First-principles data

| crystal | case | method | remark | result |
|---|---|---|---|---|
| W (110), bare | reaction Hf(NMe2)4 → C8H23HfN4* + H* (by C-H scission; Hf(NMe2)4 = tetrakis(dimethylamido)hafnium) at a full inhibitor layer of CF3COOH (bound by CF3COOH → C2OF3* + O* + ½ H2; 3.4 per nm²), less one molecule per cell,, cell footprint 1.48 nm² | r²SCAN+rVV10 | not checked against measurements; a product has no bond to the surface, and might desorb | ΔEr for forming the adsorbed products from the non-interacting reactants -1.85 eV |
| reaction TiBr* + H* → Ti* + HBr* on Si-terminated TiSi(210) (axes b < c < a) | - | optB88-vdW//rev-vdW-DF2 | this method puts whole depositions too far uphill | ΔE_rxn (species adsorbed separately) 2.33 eV |
| the reaction CH2C(CH)CH* → CH2C(C)CH* + H* on Ru/Si-terminated CsCl-type RuSi(110) | - | optB88-vdW//rev-vdW-DF2 | not checked against measurements | ΔE_rxn (species adsorbed separately) 0.35 eV |
| amorphous Si3N4 surface with 4.3 NH2 nm⁻² and 4.3 NH nm⁻² | reaction MeSH → SMe* + H* (by S-H scission, opening one of the surface's Si-N bonds; MeSH = methanethiol), cell footprint 1.16 nm² | ωB97M-V//r²SCAN+rVV10 | not checked against measurements; its edge-sharing tetrahedra may be unusually reactive; one patch of a glass that a learned potential made; the slab has a lower form | ΔEr for forming the adsorbed products from the non-interacting reactants -0.45 eV |
| bond scission of adsorbed CH3C(C)C(CH3)O that gives CH3C(C)C(CH2)O* and H* on ruthenium (0001) | - | RPBE//rev-vdW-DF2 | not checked against measurements | ΔE_rxn (species adsorbed separately) 0.14 eV |
| reaction Ir(C2H4)2(Cp)* + H* → Ir(C2H4)2* + CpH* on Ir(211) | - | r²SCAN+rVV10//rev-vdW-DF2 | this method puts whole depositions too far uphill | ΔE_rxn (species adsorbed separately) -1.81 eV |
| amorphous SiO2 surface with an OH density of 4.1 nm⁻² | reaction [C4H7O2]* + Mo(CO)6 → [C4H7O2]Mo(CO)5* + CO at a full inhibitor layer of butanoic acid (bound by nPrCOOH + OH* → C4H7O2* + H2O; 3.4 per nm²), less one molecule per cell,, cell footprint 1.45 nm² | rev-vdW-DF2//r²SCAN+rVV10 | not checked against measurements; one patch of a glass that a learned potential made; the slab has a lower form | ΔEr for forming the adsorbed products from the non-interacting reactants 0.48 eV; overall reaction energy, separated reactants to separated products 0.50 eV |
| clean 2×1-reconstructed Si(001) | reaction NH3(g) → NH2* + H* (dissociative adsorption) at facing atoms of two dimer rows (bare Si and bare Si), calculated in a cell of 2.36 square nanometers | rev-vdW-DF2//r²SCAN+rVV10 | not checked against measurements; the path was followed in a higher electronic state | reaction energy relative to the separated reactants -1.75 eV |
| reaction of adsorbed Hf(NH3)I3 to give adsorbed Hf(NH2)(HI)I2 on a slab of HfN(100) terminated by Hf/N | - | RPBE//rev-vdW-DF2 | this method puts whole depositions too far uphill; the program warned about an electronic state | ΔE_rxn (species adsorbed separately) 0.92 eV |
| CH2C(CH)NC(CH3)NC(CH2)CH2* → CH2C(CH2)NC(CH3)NCCH2* + CH* on Ni-terminated δ-Ni2Si(100) (lattice parameters b < a < c) | - | optB88-vdW//rev-vdW-DF2 | not checked against measurements | ΔE_rxn (species adsorbed separately) 0.73 eV |
| bimolecular surface reaction of MoF5 and AlH2 adsorbates to MoF4 and AlH2F adsorbates on the (110) face of molybdenum | - | RPBE//rev-vdW-DF2 | this method puts whole depositions too far uphill | ΔE_rxn (species adsorbed separately) -1.41 eV |
| Cu (111), bare | reaction RuO4 → RuO3* + O* at a full inhibitor layer of butanoic acid (bound by nPrCOOH → C4H7O2* + ½ H2; 6.1 per nm²), less one molecule per cell,, cell footprint 1.48 nm² | r²SCAN+rVV10 | not checked against measurements; the inhibitors move aside, over an unknown barrier | ΔEr for forming the adsorbed products from the non-interacting reactants -3.00 eV |